crystal, method, work of separation W_sep [J/m^2], shortest interfacial contact distance [Å], interface dipole Δ [eV]
Ca₂GeO₄ (100) deposited on Ca₂SiO₄ (100), r2SCAN+rVV10, 2.38, 2.39, -0.130
Ge₄As₂Te₇ (0001) deposited on WSe₂ (0001), r2SCAN+rVV10, 0.276, 3.62, 0.0373